Computed values

At the PW6B95-D3(BJ)//ωB97X-D3(BJ) level, the gas-phase ligand exchange Ir(MeCp)(chd) + AlCl3 → Ir(chd)Cl + Al(MeCp)Cl2 (chd: 1,3-cyclohexadiene) (remark: not checked against measurements) shows an enthalpy of the singlet transition state for step 1 of 2 relative to the separated reactants at 298 K of 3.3 kJ/mol.
At the r2SCAN-D4//ωB97X-D3(BJ) level, the gas-phase oxygen atom transfer reaction MoO3 + CO → MoO2 + CO2 (remark: the same calculation in ωB97M-V missed its lab check on activation energies; the saddle lies below the separated products; part of the path wasn't followed, so the barrier may be higher) shows an enthalpy of the singlet transition state relative to the separated reactants at 298 K of -71.4 kJ/mol.